CoSBr (Pmmn) was studied in DFT-r2SCAN (remark: doubtful: it includes the strain energy of another functional's geometry), where its formation energy equals -0.57 eV per atom.
LuEr$_2$Mn$_2$Si$_3$ (Cmcm) was studied in DFT-PBE, where its formation energy equals -0.64 eV per atom.
NaAgS (Pnma) was studied in LAK (remark: doubtful: it includes the strain energy of another functional's geometry), where its formation energy equals -0.69 eV per atom.
lithium titanium molybdenum oxide (Li2TiMoO6) (R-3, No. 148) was studied in TPSS (remark: doubtful: it includes the strain energy of another functional's geometry), where its formation energy equals -2.32 eV per atom.
Ge$_3$Hf$_3$N$_8$ (P$\bar{6}$) was studied in DFT-r2SCAN (remark: doubtful: it includes the strain energy of another functional's geometry), where its formation energy equals -0.84 eV per atom.
Within DFT-PBEsol, Zr2NbHfSi4 (Pm) (remark: doubtful: it includes the strain energy of another functional's geometry) is found to have a formation energy of -0.89 eV per atom.
Within PBE+U, Rb$_2$Fe$_2$O$_3$F$_2$ (C2/m) is found to have a formation energy of -2.18 eV per atom.
SrPb$_3$ (Pm$\bar{3}$m) was studied in DFT-PBEsol, where its formation energy equals -0.38 eV per atom.
Within DFT-PBEsol, Sn2HfRuO6 (Fm-3m) is found to have a formation energy of -1.68 eV per atom.
Within MACE-MPA-0 (machine-learned potential), Fe$_3$Ag$_2$Co$_3$Ga$_2$ (P4mm) is found to have a formation energy of 0.02 eV per atom.
InGa$_3$Sb$_4$ (Pm) was studied in DFT-PBE, where its formation energy equals -0.13 eV per atom.
CoNi (P6$_3$/mmc) was studied in BLYP, where its formation energy equals 0.00 eV per atom.